1. rutile SnO₂, Au(Sn), charge +1: r2SCAN meta-GGA (remark: such values missed their lab check, which had only other elements) average change in tin 3d binding energy from its perfect-crystal value for 2 atoms 3.2 Å from the defect center (initial-state approximation) 0.39 eV, average change in tin 3d binding energy from its perfect-crystal value for 3 atoms 3.7 Å from the defect center (initial-state approximation) 0.34 eV
2. alpha-SnO [P4/nmm], vacancy of O, charge +2: r2SCAN meta-GGA (remark: such values missed their lab check, which had only other elements) average change in tin 3d binding energy from its perfect-crystal value for 4 atoms 2.4 Å from the defect center (initial-state approximation) 0.51 eV, average change in tin 3d binding energy from its perfect-crystal value for 4 atoms 4.3 Å from the defect center (initial-state approximation) 0.18 eV